K2NaP (P6_3mc, hexagonal) / DFT (LDA) / mean atomic volume 29.1 Å³ per atom
In3GaAl2P6 (Pm, monoclinic), v_P⁰ (site 2 of 6), 24-atom supercell, referenced to the pure elements / DFT-PBEsol / energy of formation 2.69 eV
Pt (I4/mmm, tetragonal), Be_Pt, 1/36 substitution / r²SCAN+SOC (remark: doubtful: it includes the strain energy of another functional's geometry) / substitution energy E_sub -1.09 eV
HfS (1 1 0) surface (I4_1md, tetragonal), film thickness 17.9 Å / DFT-PBEsol / work function Φ 2.97 eV
La6As3BiSb2 (C2/m) / BEEF-vdW (remark: doubtful: it includes the strain energy of another functional's geometry) / formation energy from the elements -1.30 eV per atom
Na3InSb2 (P2_1/c, monoclinic), Sn_Sb (site 3 of 4), 1/16 substitution / N12 (remark: doubtful) / substitution energy E_sub 0.90 eV
Ni2Zr3Ge4 (0 1 0) surface (C2/m, monoclinic), film thickness 4.0 Å / DFT-PBEsol / work function Φ 4.28 eV
TlFeBr3 (0 1 0) surface (Pnma, orthorhombic), film thickness 7.6 Å / SevenNet-0 (machine-learned potential) / γ_surf -0.10 J m⁻²
Zr4MoIr3 (I4/mmm, tetragonal), v_Zr⁰, 32-atom supercell, referenced to the pure elements / DFT-r2SCAN (remark: doubtful) / energy of formation 3.83 eV
GaAl6P3As4 (P-1, triclinic), Ga_Al⁰ (next to 1 As and 5 P), 28 atoms per supercell / OFR2 / D(E) averaged from about 0.4 eV below to about 0.4 eV above EF 0.376 states/eV per atom
Co3Ni4 (I4/mmm), Ag substituting for Ni (site 2 of 2), 5% Ag / DFT-r2SCAN / D(E) averaged from about 0.4 eV below to about 0.4 eV above EF 0.939 states/eV per atom / spin polarization near EF -70.19 % / net spin magnetisation per cell 41.27 Bohr magnetons / maximum spin magnetic moment on a single atom 2.006 Bohr magnetons
Sc2GaAl3N6 (P3m1), neutral Sc vacancy (site 1 of 2), 48-atom cell / DFT-PBEsol (remark: doubtful) / net spin magnetisation per cell 0.174 Bohr magnetons / maximum spin magnetic moment on a single atom 0.041 Bohr magnetons
Mg3IrZn8 (P3m1), Mn substituting for Mg (next to 4 Mg and 12 Zn), 1 in 9 / r²SCAN+rVV10 / D(E) averaged from about 0.4 eV below to about 0.4 eV above EF 0.236 states/eV per atom / spin polarization near EF -15.02 % / net spin magnetisation per cell 2.398 Bohr magnetons / maximum spin magnetic moment on a single atom 3.924 Bohr magnetons
AlB4N5 (Imm2, orthorhombic), v_Al⁰, 50 atoms per supercell / DFT-HSE06 / calculated largest gap near EF 3.186 eV / calculated energy gap between occupied and unoccupied states 0.844 eV / net spin magnetisation per cell 1 Bohr magnetons / maximum spin magnetic moment on a single atom 0.298 Bohr magnetons
BeCd2SeTe2 (Imm2, orthorhombic) / TASK / hole effective mass (harmonic mean over directions) 0.316 m_e
Cd8SeSTe6 (Pm, monoclinic) / Stillinger-Weber (force field) / Hill shear modulus 22.54 GPa / Hill-averaged Young's modulus 58.10 GPa / maximum zone-centre phonon frequency ω_max of the modelled cell 329.6 cm-1 / Cd4STe3–Cd4SeTe3 mixing energy (R3m endmembers as reference) -0.379 meV per atom / Hill-averaged Poisson ratio 0.289 / longitudinal sound velocity vl (polycrystalline) 3.627 km s⁻¹
MnRh2S4 (I4_1/amd, tetragonal), Pd_Rh, 1/8 substitution / DFT (LDA) (remark: doubtful) / net spin magnetisation per cell 0.001 Bohr magnetons / maximum spin magnetic moment on a single atom 3.917 Bohr magnetons
RuTlOCl4 (C2/m, monoclinic), ultrathin sheet, 2-layer / optPBE-vdW / calculated band gap 0.00 eV
Cd4HgZnTe6 (R3), neutral Hg-on-Te antisite (next to 3 Cd and 1 Zn), 24-atom cell, from the pure elements / DFT-HSE06 / energy of formation 2.83 eV
Zn4SbPN6 (Cm, monoclinic) / PET-OMAD-S (machine-learned potential) / bulk modulus 158 GPa
FrCdP (1 0 0) surface (P4/nmm, tetragonal), film thickness 15.7 Å / DFT-HSE06 / electron affinity (EA) 2.47 eV
rhombohedral KNbO3 (R3m, rhombohedral), Cd_Nb, 1/7 substitution / AK13 / calculated largest gap near EF 2.905 eV / calculated energy gap between occupied and unoccupied states 0.077 eV
PdAu2Zn2 (R-3m, rhombohedral) / DFT-PBEsol / mean atomic volume 15.1 Å³ per atom
MgZnS2 (P3m1, trigonal) / PBEsol+D3 (remark: doubtful: it includes the strain energy of another functional's geometry) / formation energy from the elements -1.16 eV per atom
Cs2HfF4Cl2 (C2/m, monoclinic), v_Cl⁰, 36-atom supercell, referenced to the pure elements / DFT-HSE06 / energy of formation 4.45 eV
Mn4CrSe8 (R-3m, rhombohedral), v_Se⁰ (4-fold site), 26 atoms per supercell / BEEF-vdW / D(E) averaged from about 0.4 eV below to about 0.4 eV above EF 0.596 states/eV per atom / spin polarization near EF -21.03 % / net spin magnetisation per cell 34.33 Bohr magnetons / maximum spin magnetic moment on a single atom 3.954 Bohr magnetons
chalcopyrite CdGeAs2 (I-42d) / DFT-r2SCAN / absorption edge at α = 10 μm⁻¹ 1.501 eV / reflectance at 589 nm 41.60 % / refractive index n (λ = 589 nm) 3.773 / extinction coefficient at 589 nm 1.750 / refractive index n (λ = 193 nm) 1.354 / extinction coefficient at 193 nm 2.298 [experiment: refractive index = 3.58 (chalcopyrite)]
CaY2Te3 (P-3m1) / DFT-r2SCAN / lattice parameter a 4.412 Å / c lattice constant 10.75 Å
SrBPO5 (P3_121, trigonal), He_i⁰, 24 atoms per supercell / DFT-PBEsol / calculated largest gap near EF 5.873 eV / calculated energy gap between occupied and unoccupied states 5.873 eV
Co6GaAl5 (Cmmm), (010) surface, 18.0 Å film / r²SCAN+rVV10 / γ_surf 2.64 J m⁻²
AuSn (1 0 0) surface (Pnma, orthorhombic), film thickness 4.3 Å / DFT-PBEsol / D(E) averaged from about 0.2 eV below to about 0.2 eV above EF 0.537 states/eV per atom
La4PdAg3 (P4/mmm, tetragonal) / AM05 / D(E) averaged from about 0.4 eV below to about 0.4 eV above EF 1.049 states/eV per atom